Within LDA on r2SCAN+rVV10 geometries, V_O at the 180° (010) domain wall in orthorhombic Pca2_1 ZrO<sub>2</sub> (sign-flipped tetragonal distortion, zero polar-layer shift, Pbca-like at the wall, q = +2, defect at x = 0.25, y = 0.75, z = 0.25 of the nonpolar parent cell, 3-fold O site, areal density 1/(54 Å²) on the wall, wall migration with oxygen passing through the plane of cations) (remark: not checked against measurements) is found to have an E<sub>b</sub> of the pristine domain wall (same wall area) of 0.690 eV.

Within r2SCAN on r2SCAN+rVV10 geometries, a proton bound to O at the 180° domain wall on (010) in polar orthorhombic (Pca21) HfO2 (with the tetragonal pattern reversed and the polar layers in register, which is locally Pbca, charge +1, defect at (0.25, 0.25, 0.25) of the non-polar parent's cell, 4-fold O site, one defect per 53 Å² of wall, wall moving with oxygen crossing the cation plane) (remark: not checked against measurements) is found to have an E<sub>b</sub> of the pristine domain wall (same wall area) of 0.856 eV.

Within PBEsol on r2SCAN+rVV10 geometries, an Y_Hf + V_O complex at the (010)-plane 180° domain wall in Pca2₁ orthorhombic HfO<sub>2</sub> (same tetragonal distortion in both domains, no polar-layer offset, q = +1, complex at nonpolar parent coordinates (0, 0, 0) and (-0.25, -0.25, -0.25), 3-coordinate O site, 53 Å² of DW per complex, DW motion without O leaving its cation tetrahedron) (remark: not checked against measurements) is found to have an E<sub>b</sub> of the pristine domain wall (same wall area) of 0.234 eV.

Nb in place of Ti at the 180° domain wall on (100) in tetragonal BaTiO3 (with a and b clamped to SrTiO3, charge +1, defect at (0.5, 0.5, 0.5) of the non-polar parent's cell, one defect per 65 Å² of wall, wall moving held flat) was studied in PBEsol on r2SCAN+rVV10 geometries (remark: not checked against measurements), where its E<sub>b</sub> of the pristine domain wall (same wall area) equals 0.307 eV.

Within r2SCAN on r2SCAN+rVV10 geometries, Si in place of Al at the 180° domain wall on (10-10) in wurtzite AlN (the zigzag inversion boundary IDB*, at +4% biaxial strain across the polar axis, charge +1, one defect per 94 Å² of wall, wall moving held flat) (remark: not checked against measurements) is found to have an E<sub>b</sub> of the pristine domain wall (same wall area) of 2.039 eV.

Within r2SCAN+rVV10, H⁺ bound to O at the 180° (110) domain wall in orthorhombic Pca2_1 Hf<sub>0.5</sub>Zr<sub>0.5</sub>O<sub>2</sub> (with the tetragonal pattern reversed and the polar layers in register, cations ordered in planes that alternate along c, charge +1, defect at (0.25, 0.25, 0.25) of the non-polar parent's cell, 4-fold O site, one defect per 74 Å² of wall, wall moving with oxygen crossing the cation plane) (remark: not checked against measurements; depends on the cell's width) is found to have an E<sub>b</sub> of the pristine domain wall (same wall area) of 0.245 eV.

Within r2SCAN on r2SCAN+rVV10 geometries, an oxygen vacancy point defect sitting on the 180° wall between polar domains, wall plane (11-20), in ZnO with the wurtzite (B4) structure (armchair inversion domain boundary, supercell charge +2, wall cross-section 116 Å² per defect, wall advancing without bending) (remark: not checked against measurements) is found to have an E<sub>b</sub> of the pristine domain wall (same wall area) of 0.966 eV.

Within r2SCAN+rVV10, Gd in place of Hf at the 180° domain wall on (010) in polar orthorhombic (Pca21) Hf0.5Zr0.5O2 (with the tetragonal pattern kept and the polar layers in register, cations ordered in planes that alternate along c, charge -1, defect at (0, 0, 0) of the non-polar parent's cell, one defect per 53 Å² of wall, wall moving with oxygen staying in its cation tetrahedron) (remark: not checked against measurements) is found to have an E<sub>b</sub> of the pristine domain wall (same wall area) of 0.141 eV.

Within LDA on r2SCAN+rVV10 geometries, La on the Hf sublattice at the 180° domain boundary on (010) in polar orthorhombic Hf<sub>0.5</sub>Zr<sub>0.5</sub>O<sub>2</sub> (Pca2_1, No. 29) (with the tetragonal pattern kept and the polar layers in register, cations ordered in planes that alternate along c, at +1% biaxial strain across the polar axis, charge -1, defect at (0, 0, 0) of the non-polar parent's cell, one defect per 53 Å² of wall, wall moving with oxygen staying in its cation tetrahedron) (remark: not checked against measurements) is found to have an E<sub>b</sub> of the pristine domain wall (same wall area) of 0.138 eV.

Within r2SCAN on r2SCAN+rVV10 geometries, La in place of Zn at the 180° domain wall on (21-30) in wurtzite ZnO (an IDB* with a kink every 2½ cells, whose step moves those kinks, charge +1, one defect per 89 Å² of wall) (remark: not checked against measurements) is found to have an E<sub>b</sub> of the pristine domain wall (same wall area) of 0.486 eV.

B_Al at the 180° domain wall parallel to (10-10) in hexagonal wurtzite AlN (zigzag IDB* held planar during migration, +4% biaxial strain normal to the polar axis, one defect in charge state 0 per 94 Å² of boundary) was studied in HSE06 on r2SCAN+rVV10 geometries (remark: not checked against measurements), where its E<sub>b</sub> of the pristine domain wall (same wall area) equals 1.975 eV.

Mg on the Zr sublattice at the 180° domain boundary on (010) in polar orthorhombic ZrO<sub>2</sub> (Pca2_1, No. 29) (Pbca-like wall, tetragonal mode reversed, polar layers in registry, charge state -2, defect at (0, 0, 0) in the nonpolar parent cell, one defect per 54 Å² of wall, wall motion with O passing through the cation plane) was studied in r2SCAN on r2SCAN+rVV10 geometries (remark: not checked against measurements), where its E<sub>b</sub> of the pristine domain wall (same wall area) equals 0.688 eV.